Within r2SCAN with semicore states, an In atom (bonded to 5 O at 2.10 to 2.37 Å) in amorphous In-Zn oxide (In:Zn = 5:1) (defect-free, quenched sample 6) (remark: such values missed their lab check, which had only other elements; a learned potential made the glass) is found to have a quadrupole coupling C_Q of ¹¹⁵In of 309 MHz. Within DFT-LDA, tetragonal (P42/nmc) HfO2 with Se on 1.56% of the anion sites (stress-free, Hf32O63Se cell) (remark: the same calculation in r2SCAN+rVV10 missed its lab check; the tetragonal cell is distorted, and is tetragonal only on average; the cell is held, and may deform if free) is found to have a mean static permittivity (at fixed strain) of 32.1, a lowest principal static permittivity (at fixed strain) of 18.9, a middle principal static permittivity (at fixed strain) of 35.5 and a highest principal static permittivity (at fixed strain) of 41.9.